Computed values

With HSE06 on r²SCAN geometries, we obtain for a single In interstitial in amorphous SiOₓ, x = 1.75 (mean over the most stable site of each cell) (remark: not checked against measurements; the glass is a bond-switching model) an ε(+/0) − Ev of 3.90 eV.
With HSE06, we obtain for Sr on La's site next to interstitial H in hexagonal La2O3 [P-3m1] (in its lowest form at each charge) (remark: the pair may not be bound; not checked against measurements) an ε(0/2-) − Ev of 3.51 eV, a rate of change with pressure of ET − EV for the (0/-2) level of 5 meV/GPa and a ∂(E_CBM − ε(0/-2))/∂P of 0 meV/GPa.
Calculations on amorphous LaAlO3 with one added Ti atom (mean over the most stable site of each cell) with DD-PBE0 on r²SCAN geometries (remark: not checked against measurements; a learned potential made the glass; charge or spin leaves the guest in some cells) yield an ε(2+/+) − Ev of 4.91 eV and an ε(+/0) − Ev of 5.57 eV.
With HSE06, we obtain for W_i in cubic perovskite SrTiO3 (remark: a lower state may be missing; spin-orbit coupling matters here, and is left out; less sure for a partly filled d or f shell; the host's gap is unsure; this method missed its lab check) an ε(3+/+) − Ev of 3.05 eV and an Ec − ε(3+/+) of 0.28 eV.
With r²SCAN with HSE06 band edges, we obtain for Bi_Ga in cubic ordered Ga0.25Al0.75P [No. 215] (ordered alloy) (remark: spin-orbit coupling matters here, and is left out) an ε(2+/+) − Ev of 0.57 eV, an Ec − ε(2+/+) of 1.73 eV, an ε(+/0) − Ev of 1.18 eV and an Ec − ε(+/0) of 1.12 eV.
With r²SCAN, we obtain for a nearest-neighbor S_N–Mn_Ga pair in wurtzite GaN [No. 186] (spin magnetic moments of 4 and 5 μB in charge states +1 and 0, respectively, metastable in charge state +1) (remark: this method missed its lab check) an ε(+/0) − Ev of 1.00 eV and an Ec − ε(+/0) of 1.37 eV.
With DD-r²SCAN, we obtain for Sc_Si in orthorhombic Si2N2O [No. 36] (global-minimum configuration found for each charge state) (remark: not checked against measurements) an ε(0/-) − Ev of 1.77 eV, a rate of change with pressure of ET − EV for the (0/-1) level of 17 meV/GPa and a ∂(E_CBM − ε(0/-1))/∂P of 46 meV/GPa.
With r²SCAN, we obtain for a nearest-neighbor V_Si–Al_Si pair in 4H-SiC [No. 186] (on a hexagonal Si lattice site and a quasi-cubic Si lattice site, respectively, total spin moment 3 μB in the -2 charge state and 2 μB in the -3 charge state) (remark: the spin is unsure; the pair isn't bound at some charges; this method missed its lab check) an ε(2-/3-) − Ev of 2.34 eV and an Ec − ε(2-/3-) of 0.26 eV.
Calculations on substitutional Co on the Mo site next to Te vacancy in freestanding 2H-MoTe2 monolayer with r²SCAN+rVV10 (remark: such values missed their lab check) yield an ε(2+/+) − Ev of -0.47 eV, an Ec − ε(2+/+) of 1.65 eV, a defect level ε(+2/+1) with respect to the vacuum level of -5.55 eV, an ε(+/0) − Ev of -0.06 eV, an Ec − ε(+/0) of 1.23 eV and a defect level ε(+1/0) with respect to the vacuum level of -5.13 eV.
With HSE06, we obtain for a nearest-neighbor La_Ca–La_Ca pair in fluorite CaF2 (global-minimum configuration found for each charge state) (remark: the spin is unsure; not checked against measurements) an ε(+/0) − Ev of 7.96 eV, a rate of change with pressure of ET − EV for the (+1/0) level of 15 meV/GPa and a ∂(E_CBM − ε(+1/0))/∂P of 61 meV/GPa.
With HISS, we obtain for a nearest-neighbor F_O–C_O pair in alpha-quartz SiO2 [No. 154] (spin-polarized, total moment 0 μB at charge state +3 and 1 μB at charge state +2) (remark: one charge is never the lowest (negative U); the pair isn't bound at some charges; an unsure charge correction; this method missed its lab check) an ε(3+/2+) − Ev of 1.70 eV and an Ec − ε(3+/2+) of 7.28 eV.
Calculations on N_O in B1 MgO (spin-polarized, total moment 2 μB at charge state +1 and 1 μB at charge state 0) with r²SCAN (remark: this method missed its lab check) yield an ε(+/0) − Ev of 0.43 eV and an Ec − ε(+/0) of 5.26 eV.